Computed values

## freestanding (0001)-oriented film of wurtzite GaN (P63mc, 3 cation layers thick), 2×2 cell, with 3 × (F⁻ added on the positive face and H⁺ added on the negative face) per 35 Å² cell
PBEsol on r2SCAN+rVV10 geometries results
remark: not checked against measurements
surface energy (mean of both faces, relative to the crystal and free HF at 0 K): 0.16 J/m2
energy relative to the bulk wurtzite (P63mc) phase and free HF at 0 K: 59.1 meV per cation

## free-standing (111) slab of nonpolar orthorhombic (Pbcn) Hf₀.₅Zr₀.₅O₂ with 5 cation layers, indexed on a 4.9 × 5.7 × 5.2 Å cell, Hf and Zr in alternate planes, with 4 H2O taken up on each face per 48 Å² cell
PBEsol on r2SCAN+rVV10 geometries results
remark: the same calculation in r2SCAN+rVV10 missed its lab check
surface energy (mean of both faces, relative to the crystal and free H2O at 0 K): -0.40 J/m2
energy change from the bare film (per H2O taken up, negative if favorable): -1.286 eV

## a free-standing (111) film of 8 cation layers cut from polar orthorhombic (Pca21) ZrO2, polar axis c, with 4 H2O taken up on each face and 1 × (H⁺ taken off on the positive face and H⁺ added on the negative face) per 46 Å² cell
one-shot HSE06 on r2SCAN+rVV10 orbitals and geometries results
remark: not checked against measurements
surface energy (mean of both faces, relative to the crystal and free H2O at 0 K): -0.18 J/m2
energy relative to the bulk monoclinic (P21/c) phase and free H2O at 0 K: 30.5 meV per cation
energy of the crystal that it was cut from relative to the bulk monoclinic (P21/c) phase: 62.4 meV per cation
energy change from the bare film (per cell, taking up H2O, negative if favorable): -8.562 eV

## a free-standing (-111) film of 5 cation layers cut from monoclinic (P21/c) HfO2, 1×2 cell, bare
r2SCAN on r2SCAN+rVV10 geometries results
remark: not checked against measurements
surface energy (mean of both faces): 1.26 J/m2
energy relative to the bulk monoclinic (P21/c) phase: 343.2 meV per cation
magnitude of the difference between its faces' vacuum levels: 0.00 eV

## Pbcn GeO₂ (100) slab model (α-PbO₂ prototype, 4 cation layers, no substrate), indexed on a 4.3 × 5.3 × 4.8 Å cell, bare
LDA on r2SCAN+rVV10 geometries results
remark: not checked against measurements
surface energy (mean of both faces): 1.92 J/m2
energy relative to the bulk rutile (P42/mnm) phase: 850.5 meV per cation
energy of the crystal that it was cut from relative to the bulk rutile (P42/mnm) phase: 91.3 meV per cation
magnitude of the difference between its faces' vacuum levels: 0.00 eV

## freestanding (0001)-oriented α-Ga₂O₃ (corundum structure, R-3c) film 6 cation layers thick, indexed on a 5.0 × 5.0 × 13.4 Å cell, with 2 H2O taken up on each face per 22 Å² cell
r2SCAN on r2SCAN+rVV10 geometries results
remark: the same calculation in r2SCAN+rVV10 missed its lab check
surface energy (mean of both faces, relative to the crystal and free H2O at 0 K): -0.40 J/m2
energy change from the bare film (per H2O taken up, negative if favorable): -1.119 eV

## nickel disilicide(0 2 1) slab, fluorite structure, unreconstructed, terrace ending in a whole Si-Ni-Si layer, vicinal to (111), lowest-energy edge termination in PBEsol at midway chemical potentials, whose least coordinated atom is Si with 6 neighbours, with 1 more Si atom per period than the crystal and its terraces would have
LDA on rescaled PBEsol geometries results
remark: not checked against measurements
surface energy (chemical potentials midway between the pure elements' limits): 1.59 J/m2

## molybdenum in Im-3m, (4 3 -1) facet, unreconstructed, vicinal to (110)
RPBE on rescaled PBEsol geometries results
remark: not checked against measurements
surface energy: 2.81 J/m2

## isolated slab of 6 cation layers cleaved from bulk rutile SnO₂ (P42/mnm) along the (101) plane, with 1 × (O replaced by 2 F) on each face per 27 Å² cell
LDA on r2SCAN+rVV10 geometries results
remark: not checked against measurements
surface energy (mean of both faces, relative to the crystal and free HF and H2O at 0 K): 0.70 J/m2
energy relative to the bulk rutile (P42/mnm) phase and free HF and H2O at 0 K: 197.3 meV per cation
energy change from the bare film (per O replaced by 2 F, taking up HF and giving off H2O, negative if favorable): -1.871 eV
magnitude of the difference between its faces' vacuum levels: 0.00 eV

## CuAl in C2/m, (110) surface, outer planes as cut: Al/Al/Cu/Al at depths of 0.0/0.5/0.9/1.3 Å, axes: 12.1 × 4.1 × 6.9 Å
r2SCAN+rVV10//rev-vdW-DF2 results
remark: not checked against measurements
surface energy (at mid-range chemical potentials): 1.85 J/m2

## Pbcn TiO₂ (001) slab model (α-PbO₂ prototype, 5 cation layers, no substrate), indexed on a 4.5 × 5.5 × 4.9 Å cell, bare
r2SCAN+rVV10 results
remark: not checked against measurements
surface energy (mean of both faces): 1.58 J/m2
magnitude of the difference between its faces' vacuum levels: 0.00 eV

## freestanding (01-12)-oriented α-Al₂O₃ (corundum structure, R-3c) film 5 cation layers thick, indexed on a 4.8 × 4.8 × 13.0 Å cell, bare
LDA on r2SCAN+rVV10 geometries results
remark: not checked against measurements
surface energy (mean of both faces): 2.47 J/m2
energy relative to the bulk α (corundum, R-3c) phase: 750.8 meV per cation
magnitude of the difference between its faces' vacuum levels: 1.76 eV

## free-standing fluorite-type CeO₂ (Fm-3m) nanosheet with (111) faces and 5 cation layers, with 3 H2O taken up on each face per 51 Å² cell
one-shot HSE06 on r2SCAN+rVV10 orbitals and geometries results
remark: the same calculation in r2SCAN+rVV10 missed its lab check
surface energy (mean of both faces, relative to the crystal and free H2O at 0 K): 0.24 J/m2
energy change from the bare film (per H2O taken up, negative if favorable): -0.595 eV

## rhodium aluminide(2 1 1) slab in Pm-3m
rev-vdW-DF2 results
remark: not checked against measurements
surface energy: 2.26 J/m2

## metallic silver in Fm-3m, (7 7 -1) facet, unreconstructed, vicinal to (110)
r2SCAN+rVV10 on rescaled PBEsol geometries results
remark: not checked against measurements
surface energy: 1.32 J/m2